Computed values

| compound | symmetry | system | theory | remark | result |
|---|---|---|---|---|---|
| RuAl (CsCl prototype) with Ru replaced by Ni at the Σ5 [001](210) STGB | - | solute coverage 0.84 atoms/nm² | PBEsol + Landauer transport | the same calculation in r2SCAN missed its lab check on pure metals' clean boundaries; the solute hardly binds there; the solute's site lies off the boundary plane; may not be converged | added area-specific resistance vs. the undoped boundary 0.12 fΩ m²; RA product 1.82 fΩ m²; R̄ 70.9 %; specific Landauer conductance (per unit area) 0.3895 ×10¹⁵ S/m² |
| sapphire (Al2O3) | - | defect pair of oxygen-site carbon and oxygen-site fluorine, charge 0, spin 1/2, about C1 symmetry, nucleus: Al with 4 O at 1.79 to 1.98 Å and 1 C at 1.93 Å, 1.93 Å from the atom with the most spin | DD-PBE0 on HSE06 geometries | - | aluminum-27 nuclear quadrupole coupling eQV_zz/h -14.3 MHz; site spin magnetisation (Voronoi-cell integration) 0.021 electrons |
| a free-standing (010) film of 6 cation layers cut from antipolar orthorhombic (Pbca) Hf0.5Zr0.5O2 | - | indexed on a 10.0 × 5.2 × 5.1 Å cell, Hf and Zr in alternate planes, with 2 × (O replaced by 2 F) on each face per 51 Å² cell | r²SCAN+rVV10 | not checked against measurements | (d_1,2 − d_bulk)/d_bulk for cation planes numbered from the face with higher E_vac -1.1 %; (d_2,3 − d_bulk)/d_bulk for cation planes numbered from the face with higher E_vac 0.3 %; (d_3,4 − d_bulk)/d_bulk for cation planes numbered from the face with higher E_vac -0.2 %; (d_4,5 − d_bulk)/d_bulk for cation planes numbered from the face with higher E_vac 0.3 %; (d_5,6 − d_bulk)/d_bulk for cation planes numbered from the face with higher E_vac -1.1 % |
| O-adsorbed Nb(110) (θ = 9.8 O/nm², initially adsorbate-free surface) | - | surface unit cell of 0.92 nm² | rev-vdW-DF2//r²SCAN+rVV10 | r2SCAN+rVV10 missed its lab check on level shifts | φ 4.88 eV; work function change relative to the unmodified surface 0.16 eV |
| Mn at the Rh(111)/TaN(0001) coincidence interface with N-terminated WC-type TaN | - | one solute atom per 1.00 nm², with TaN strained 1.5% and 1.5% to fit a 16:13 surface-cell match at 13.9° rotation | r2SCAN meta-GGA | this method missed its lab check; an idealized interface, with no sites tried inside the TaN; the host has moments that may be an artifact; the fracture surfaces are metastable | ΔW_sep per solute atom (Rice-Wang), solute on the Rh fracture surface, negative for embrittlement 0.41 eV; solute-induced change in work of separation, with the solute on the Rh side after fracture 0.07 J m⁻² |
| orthorhombic Hf0.5Zr0.5O2 film between (001)-oriented tungsten electrodes | - | Hf atom (bonded to 5 O at 2.10 to 2.23 Å, 1 F at 2.17 Å and 1 W at 3.74 Å; bonded to the added F; 2.6 Å into the orthorhombic Hf0.5Zr0.5O2 from the electrode's outer plane that the polarization points towards) at F on O's site (2.1 Å into the orthorhombic Hf0.5Zr0.5O2 from the electrode's outer plane that the polarization points towards) in a stack | PBEsol ΔSCF on r²SCAN geometries | atoms' shifts narrowly missed their lab check; one small model of the interface; a final state screened by an electron from the metal, up to 1 eV under the poorly screened one; the oxide's binding energies are probably too high | Hf 4f core-level shift relative to the free HfF4 molecule (solid BE from E_F, molecular BE from E_vac) -8.68 eV |
| α-quartz SiO2 | - | defect pair of oxygen-site carbon and the potassium interstitial, spin-polarized, total moment 2 μB at charge state +1 and 1 μB at charge state 0, not the lowest-energy structure but a metastable one at charge state +1 | HSE06 hybrid DFT | a lower electronic state was found; such values missed their lab check | relaxation energy in charge state +1, from the equilibrium geometry of charge state 0 1.90 eV; relaxation energy in charge state 0, from the equilibrium geometry of charge state +1 1.46 eV |
| hydrogen transfer from cyclo[C(CHCH3)CHCHCHCH]* to the Ni/Si-terminated NiSi(010) surface (axes b < a < c), giving cyclo[C(CHCH2)CHCHCHCH]* + H* | - | - | optB88-vdW//rev-vdW-DF2 | the same calculation in rev-vdW-DF2 missed its lab check | E_a from the adsorbed reactant 1.45 eV; transition-state energy relative to the gas-phase reactant -1.56 eV |
| reaction AlH(N(CH3)2)2* → Al(N(CH3)2)2* + H* on Al/Cu-terminated θ-CuAl2(101) | - | - | rev-vdW-DF2 | this method missed its lab check | E_a from the adsorbed reactant 0.61 eV; transition-state energy relative to the gas-phase reactant -1.73 eV |
| dissociation of adsorbed CH2CH into adsorbed C2H2 and H on Ir(100) | - | - | optB88-vdW//rev-vdW-DF2 | the same calculation in rev-vdW-DF2 missed its lab check | E_a from the adsorbed reactant 0.27 eV |
| HfO2 | Pca21 | W on Hf's site, charge 0, spin 1, about C1 symmetry, nucleus: Hf with 7 O at 2.04 to 2.24 Å, 3.43 Å from the atom with the most spin | DD-PBE0 on HSE06 geometries | hardly checked against measurements for such a metal; the electron may be partly the host's own; the isotropic part lacks core polarization | Hf-177 isotropic HFCC 10.9 MHz; ¹⁷⁷Hf anisotropic hyperfine parameter b (A∥ = a + 2b) 0.28 MHz |
| solid Cu(S2CNMe2)2 | - | molecular crystal, space group C2/c, 4 formula units per primitive cell | r²SCAN+rVV10//rev-vdW-DF2 | the same calculation in rev-vdW-DF2 missed its lab check on differences between like compounds; melting and decomposition are ignored; a very soft mode may overstate the entropy and pressure | log10 of the 175 °C saturation vapor pressure in Pa -0.2 |
| the reaction CH3CH2OH* → CH3CH2O* + H* on Ru(0001) precovered with 1.3 dmpd per nm² | - | 1.59 nm² cell, dmpd: 2,4-dimethylpentadienyl | harmonic transition-state theory on rev-vdW-DF2 | this method missed its lab check on clean surfaces' barriers | base-10 logarithm of the forward reaction rate constant in s⁻¹ at 200 °C 8.7; base-10 logarithm of the forward reaction rate constant in s⁻¹ at 300 °C 9.4; base-10 logarithm of the forward reaction rate constant in s⁻¹ at 400 °C 9.9; log10 k_b (s⁻¹ per site, unit coverages) at 300 °C 3.3 |
| one H trapped in an O vacancy in amorphous SnO2 | - | charge state -1, H bonded to two Sn atoms (1.81 and 2.20 Å), closest O 2.57 Å away from H | r2SCAN meta-GGA | a learned potential made the glass; this method's wavenumbers just missed their lab check | wavenumber of the stiffest harmonic H mode 1444 cm^-1; Bader atomic charge of H -0.45 e |
| amorphous In-Zn oxide (In:Zn = 1:1) | - | O atom (bonded to 1 In and 3 Zn; to 1 In and 2 Zn without the defect; 3.44 Å from the defect) at interstitial H (charge -1; as a hydroxyl; nearest metals Zn at 2.5 Å, In at 2.6 Å, In at 2.8 Å, Zn at 2.8 Å and In at 3.5 Å) | r2SCAN meta-GGA | not checked against measurements; a learned potential made the glass; it may ionize in a larger cell; metals trap two of the electrons, and in HSE06 such forms are almost never as stable as charge +1; includes a lasting rearrangement of the glass; without the cell's charged background, about 0.2 eV higher per unit of positive charge; with the core hole its sign may differ | O 1s XPS binding energy shift (initial-state approximation) referenced to the mean of all O sites in the defect-free film 0.31 eV; defect-induced initial-state shift in the O 1s binding energy of the same atom 0.52 eV |
| amorphous InGaZnO4 of low density (5.24 g/cm³) | - | In atom (bonded to 6 O; 3.39 Å from the defect) at an O vacancy with one H 2.1 Å away (charge -1; as H on metal; the missing O was bonded to 2 Ga and 1 Zn; the metals nearest to the vacant site are Ga at 1.4 Å, Ga at 1.4 Å, Zn at 1.9 Å, Ga at 3.8 Å and In at 3.8 Å) | HSE06 on r²SCAN geometries | such values missed their lab check, which had only other elements; a learned potential made the glass; metals trap two of the electrons, and in HSE06 such forms are almost never as stable as charge +1 | C_Q (e²qQ/h) of ¹¹⁵In -134 MHz |
| a C dangling bond (backed by three C, a C on a Si site of the top layer) near the interface of SiO2 on the polar faces of 4H-SiC (model 4) | - | 0.9 Å into the 4H-SiC from interface 1, the Si face, (0001), of 4H-SiC against SiO2, total charge 0, reaction: C-Cl + H2O → C-OH + HCl | HISS | one path at one site in one model; the bonds that change differ from those named; not checked against measurements | energy of the initial state with respect to a lone neutral passivated site and a free H2O molecule 0.36 eV; transition-state energy relative to the isolated neutral passivated site and gas-phase H2O 2.99 eV; final-state energy minus the summed energies of the separate neutral passivated site and gas-phase H2O molecule 0.67 eV |
| c-Si | - | defect pair of a substitutional arsenic dopant and a substitutional antimony dopant, total magnetic moment 1 μB for q = +1 and 0 μB for q = 0 | HSE06 hybrid DFT | it has rearranged away from the named sites; the pair isn't bound at some charges; such values missed their lab check | relaxation energy in charge state +1, from the equilibrium geometry of charge state 0 0.71 eV |
| gas-phase dissociation InCl2(hmds)⁻ → InCl2⁻ + hmds | - | hmds: bis(trimethylsilyl)amido | ωB97M-V//ωB97X-D3(BJ) | not checked against measurements | D(0 K) 2.03 eV |
| fluorinated (-111) facet of m-ZrO2 carrying 18.0 F per square nanometre | - | ligand transfer F* + HCOOH → HCOO* + HF, which hands HCOO to a top Zr atom (originally bonded to 5 F and 3 O), surface unit cell of 1.33 nm² | transition-state theory on r²SCAN+rVV10 | this method missed its lab check on barriers; the products lie above the transition state; the starting site has a lower form; the surface is metastable, as it has a lower form | base-10 logarithm of the forward rate per unoccupied site in s⁻¹, from the gas at 1 Torr, 250 °C 4.1; base-10 logarithm of the forward rate per unoccupied site in s⁻¹, from the gas at 1 Torr, 350 °C 3.4; log10 of the first-order rate constant in s⁻¹ for reaction of the adsorbed reactant at 150 °C 3.5; log10 of the first-order rate constant in s⁻¹ for reaction of the adsorbed reactant at 250 °C 5.1; log10 of the first-order rate constant in s⁻¹ for reaction of the adsorbed reactant at 350 °C 6.2 |
| polar orthorhombic (Pca21) ZrO2 with In on 6.25% of the cation sites and compensating vacancies on 1.56% of the O sites | - | (001) film at -2% biaxial strain, one quasi-random Zr30In2O63 cell, uniform polarization reversal with oxygen crossing the cation planes, through Pbcm | r2SCAN meta-GGA | the same calculation in r2SCAN+rVV10 missed its lab check; real films switch at far lower fields | ideal coercive field from the steepest point of the switching energy profile, forward 17.8 MV/cm; E_c (intrinsic, max. path slope, backward) 16.7 MV/cm |
| a Ge dangling bond (backed by two Ge and one Si) near the interface of SiO2 on relaxed Si0.25Ge0.75(001) | - | 0.5 Å into the Si0.25Ge0.75 from interface 2, total charge 0, reaction: Ge-H + H′2 → Ge-H′ + HH′ | r²SCAN + harmonic transition-state theory | one path at one site in one model; only H's modes are counted; no tunnelling; the same calculation in HSE06 missed its lab check | deuterium kinetic isotope effect (k_H/k_D) on the forward rate constant at 125 °C 2.8; deuterium kinetic isotope effect (k_H/k_D) on the forward rate constant at 400 °C 2.3; factor by which the reverse reaction is faster with hydrogen than with deuterium at 125 °C 3.7; factor by which the reverse reaction is faster with hydrogen than with deuterium at 400 °C 2.6 |
| SiH2Cl adsorbed on Co/Si-terminated CoSi(100) precovered with 1.3 iPr-amd per nm² | - | 1.56 nm² cell, iPr-amd: N,N'-diisopropylacetamidinate | optB88-vdW//rev-vdW-DF2 | the same calculation in rev-vdW-DF2 missed its lab check on clean surfaces | E_f [SiH4(g)/HCl(g)/H2(g) reference] -2.35 eV |
| 4H-SiC | - | defect pair of silicon-site beryllium and carbon-site sulfur, most favourable atomic arrangement for each defect charge | HSE06 hybrid DFT | not checked against measurements | E_f(strained) − E_f(unstrained) for q = +1 at E_F = E_VBM, hydrostatic ΔV/V_0 = -1.5% 154 meV; E_f(strained) − E_f(unstrained) for q = +1 at E_F = E_VBM, hydrostatic ΔV/V_0 = +1.5% -157 meV; formation enthalpy change of the defect in charge state +1 with -2% equibiaxial strain in the (001) plane, Fermi energy at the valence-band edge 372 meV; formation enthalpy change of the defect in charge state +1 with +2% equibiaxial strain in the (001) plane, Fermi energy at the valence-band edge -270 meV; formation enthalpy change of the defect in charge state +1 with uniaxial loading along [100] to -1% strain, preferred orientation, Fermi energy at the valence-band edge 106 meV; formation enthalpy change of the defect in charge state +1 with uniaxial loading along [100] to +1% strain, preferred orientation, Fermi energy at the valence-band edge -59 meV |